compound  space group  system  theory  remark  result
alpha-BeSO<sub>4</sub>  -  at 4.5 GPa  GW (G0W0@PBEsol)  -  calculated electronic band gap 10.56 eV
AuRbKBr<sub>3</sub>Cl  Pm, #6  -  PET-MAD-S 1.6 (machine-learned potential)  -  bulk elastic modulus 13 GPa
SnAgSeF  P4/nmm, #129  -  MS2  doubtful: it includes the strain energy of another functional's geometry  enthalpy of formation -0.85 eV per atom
RuPbTeO<sub>6</sub>  P312, #149  at 5 GPa  r2SCAN  -  atomic volume 13.6 Å³/atom
CuRuZrSc  P4mm, #99  -  r2SCAN  -  out-of-plane (c-axis) ρλ product 9.140 10⁻¹⁶ Ω m²
Pt<sub>2</sub>Mn  Immm, #71  in the VPt<sub>2</sub> lattice  PET-OMat-S (machine-learned potential)  -  frequency of the lowest Γ-point optical mode (negative values denote imaginary frequencies) 93.53 cm^-1
In6PAs5  P-4m2  -  PBEsol  -  bulk elastic modulus 57 GPa
C<sub>2</sub>N<sub>2</sub>  Pbca, #61  at 4 GPa  r²SCAN+D3(BJ)  -  atomic volume 12.7 Å³/atom
AlCu<sub>2</sub>Ta  Fm-3m, #225  -  PET-OMat-S (machine-learned potential)  -  atomic volume 14.2 Å³/atom
AlGa<sub>2</sub>BP<sub>4</sub>  R3m, #160  -  PET-OMAD-S (machine-learned potential)  -  frequency of the lowest Γ-point optical mode (negative values denote imaginary frequencies) 67.05 cm^-1
CuCa<sub>2</sub>O<sub>2</sub>Cl  R-3m, #166  -  PBEsol  -  calculated electronic band gap 2.81 eV
Sn<sub>3</sub>Ge<sub>2</sub>Pb  I-4m2, #119  -  r²SCAN+D3(BJ)  -  atomic volume 31.4 Å³/atom